DFT results

We ran transition-state theory on r2SCAN+rVV10 on the reaction [C5H7O2]* + MoF6 → F* + [C5H7O2]MoF5* at a full inhibitor layer of acetylacetone (enol) (bound by Hacac → C5H7O2* + H*; 0.7 per nm²) on amorphous SiO2 surface bearing 4.1 OH groups per nm² (cell footprint 1.45 nm², gas pressure set to 10 Pa) (remark: not checked against measurements; a product has no bond to the surface, and might desorb; an unconfirmed saddle; one patch of a glass that a learned potential made; other bonds change too; the product can fall back, so it assumes a further step that takes 1 s; the slab has a lower form; with estimated vibrations) and found that its log10 of the net turnover frequency in s⁻¹ at 250 °C, neglecting competing reactions is -4.7, its log10 of the net turnover frequency in s⁻¹ at 400 °C, neglecting competing reactions is -6.4 and its log10 of the net turnover frequency in s⁻¹ at 550 °C, neglecting competing reactions is -7.5.